## Al3PSe3 (Cmc21, #36)
the study of doping limits (r2SCAN, against HSE06's band edges) results
p-type doping limit above the VBM: 0.44 eV
upper limit of the Fermi level under n-type doping, measured down from the CBM: 0.12 eV
lower of the n-type and p-type doping limits: 0.12 eV

## BiHoBa2O6 (R-3, #148)
the study of doping limits (r2SCAN, against HSE06's band edges) results
p-type doping limit above the VBM: 1.08 eV
upper limit of the Fermi level under n-type doping, measured down from the CBM: 0.43 eV

## LuTe2 (C2/m, #12)
the study of doping limits (r2SCAN, against HSE06's band edges) results
p-type doping limit above the VBM: -0.37 eV

## Nb2SrO4 (Pmmn, #59)
the study of doping limits (r2SCAN, against HSE06's band edges) results
p-type doping limit above the VBM: -1.81 eV
upper limit of the Fermi level under n-type doping, measured down from the CBM: 0.33 eV